Crystal	System	Method	Remark	¹⁷O QCC (C_Q) [MHz]	EFG tensor asymmetry
a-InGaZnO₄ (low density, 4.75 g/cc)	O atom (bonded to 1 Ga and 2 Zn at 1.84 to 2.00 Å), defect-free, melt-quenched sample 8	DFT (r2SCAN)	such values missed their lab check; a learned potential made the glass	4.78	0.51